DFT results

With HSE06 hybrid DFT, we obtain for a vacancy of Hf in HfO2 (Pca21) (net spin 1 μB at charge -1 and 0 μB at charge -2) (remark: the carrier changes its orbital on the way; such barriers missed their lab check, and real ones can be far lower) a classical electron capture barrier at charge -1 from the configuration coordinate diagram of 1.25 eV, a Marcus activation energy for electron capture by the defect in charge state -1 of 1.16 eV and a Marcus barrier for valence-band hole capture by the -2 charge state of 0.02 eV.

Calculations on V_Al in α-aluminium oxide (#167) (charge 0, spin 3/2, about C3 symmetry, nucleus: Al with 6 O at 1.82 to 1.98 Å, 1.93 Å from the atom with the most spin, mean of 3 alike) with PBEsol on HSE06 geometries (remark: the ground state is unsure; the isotropic part lacks core polarization) yield an isotropic hyperfine parameter a for ²⁷Al of -6.23 MHz and a ²⁷Al anisotropic hyperfine constant b (A∥ = a + 2b) of 0.34 MHz.

Calculations on the (41-52) twin boundary in WC-type MoP with r2SCAN meta-GGA yield a r_void,max (void center to nearest nucleus) of 2.31 Å.

Calculations on the gas-phase reaction SbH2(NiPr2) → SbH + HNiPr2 with ωB97M-V//PBE0-D3(BJ) (remark: not checked against measurements) yield a ΔH_298K for the reaction of 61.3 kJ/mol, a Gibbs free energy change of the reaction at 298 K and 1 bar of 16 kJ/mol, a Gibbs free energy change of the reaction at 500 K and 1 bar of -15 kJ/mol and a Gibbs free energy change of the reaction at 700 K and 1 bar of -46 kJ/mol.